{"formula": "W₂N₃", "sg": "#8", "xc": "r2SCAN meta-GGA", "permittivity at 633 nm (ε1)": 16, "permittivity at 633 nm (ε2)": 9.8}
{"formula": "K₂Se", "sg": "#62", "xc": "r²SCAN+rVV10", "electron mass (along c) [m_e]": 0.30, "electron mass (along a) [m_e]": 0.30, "electron mass (along b) [m_e]": 0.31}
{"formula": "CoIr₄", "sg": "#166", "xc": "r2SCAN meta-GGA", "shear modulus [GPa]": 204, "Young's modulus [GPa]": 508, "Poisson ratio": 0.25, "density [g/cm³]": 20.1, "hydrostatic bulk modulus [GPa]": 336, "universal anisotropy index": 0.34}
{"formula": "YbAgBi", "sg": "#186", "xc": "r²SCAN+rVV10", "mean Bader basin volume (Yb) [Å³]": 18.2, "mean Bader basin volume (Ag) [Å³]": 23.7, "mean Bader basin volume (Bi) [Å³]": 34.4}
{"formula": "HfAuAl", "sg": "#216", "xc": "HSE06 hybrid DFT", "theoretical least direct gap [eV]": 1.13, "theoretical band gap with spin-orbit coupling [eV]": 0.86, "theoretical least direct gap with spin-orbit coupling [eV]": 1.18}
{"formula": "Ba₃SrAu₃", "sg": "#11", "xc": "r2SCAN meta-GGA", "plasma frequency [eV]": 2.17, "rms Fermi velocity [×10⁵ m/s]": 3.37, "resistivity times mean free path [×10⁻¹⁶ Ω m²]": 37.3, "lowest plasma frequency [eV]": 1.67, "highest plasma frequency [eV]": 2.45, "resistivity times mean free path along best axis [×10⁻¹⁶ Ω m²]": 31.0}
{"formula": "Cs2Li2NpSe4", "sg": "C2/m", "xc": "r²SCAN+rVV10", "energy above hull [meV/atom]": 0.0, "cohesive energy [eV/atom]": 3.88, "density [g/cm³]": 5.31, "formation energy with spin-orbit coupling [eV/atom]": -1.591}
{"formula": "La₂Ni₁₆Al", "sg": "#160", "xc": "r2SCAN meta-GGA", "magnetisation [T]": 0.30, "spin polarisation at Fermi level [%]": -59}
{"formula": "Y₃Rh₂Si₄", "sg": "#12", "xc": "r2SCAN meta-GGA", "absorption of a small sphere in water (400 to 700 nm) [μm²/μm³]": 16, "absorption of a small sphere in water (700 to 1350 nm) [μm²/μm³]": 6.2}
{"formula": "Ba2AgAu", "sg": "P21/m", "xc": "r2SCAN meta-GGA", "mean Bader basin volume (Ba) [Å³]": 31.9, "mean Bader basin volume (Ag) [Å³]": 37.3, "mean Bader basin volume (Au) [Å³]": 38.0}
{"formula": "cubic Na3PSe4", "sg": "I-43m", "xc": "r²SCAN with spin–orbit coupling", "valence split off energy [eV]": 0.22, "valence spin splitting [meV]": 0.00, "conduction spin splitting [meV]": 0.00}
{"formula": "RhPd₂PtSn₂", "sg": "#26", "case": "119Sn Mössbauer parameters", "xc": "r2SCAN meta-GGA", "mean isomer shift against CaSnO3 or SnO2 [mm/s]": 1.44}
{"formula": "ScGe₃", "sg": "#221", "xc": "r2SCAN meta-GGA", "plasma frequency [eV]": 8.58, "rms Fermi velocity [×10⁵ m/s]": 10.0, "resistivity times mean free path [×10⁻¹⁶ Ω m²]": 7.16}
{"formula": "NpNF", "sg": "Pmmn", "xc": "r2SCAN meta-GGA", "electron effective mass [electron masses]": 14.00}
{"formula": "Li₂AgPb", "sg": "#216", "xc": "r2SCAN meta-GGA", "reflectance (450 nm) [%]": 38, "reflectance (550 nm) [%]": 11, "reflectance (633 nm) [%]": 62, "reflectance (650 nm) [%]": 68}
{"formula": "(NH₃OH)₂TiF₆·2H₂O", "sg": "#14", "xc": "r²SCAN+U+rVV10", "formation energy [eV per atom]": -1.5}